Task: estimate the r²SCAN result for beryllium-site boron adjacent to the hydrogen interstitial (B_Be–H_i) in wurtzite beryllium monoxide (q = -2).
Answer: Bader charge on a single Be atom at 2.6 Å from the defect centre 1.72 e, Be Bader charge (mean of 2 atoms, 2.7 Å from defect centre) 1.72 e, Bader charge on a single O atom at 2.8 Å from the defect centre -1.72 e, Be Bader charge (mean of 2 atoms, 2.8 Å from defect centre) 1.72 e, Bader charge on a single Be atom at 3.0 Å from the defect centre 1.72 e and Bader charge on a single O atom at 3.1 Å from the defect centre -1.73 e

Task: estimate the r²SCAN result for Be on Al's site in Ti2AlN (space group P63/mmc).
Answer: net Bader charge of beryllium -0.49 e, local magnetic moment on Be 0 μ_B, trace of the relaxation volume tensor -3.0 Å3, closest Be-Ti contact 2.80 angstrom and closest Be-Al contact 2.93 angstrom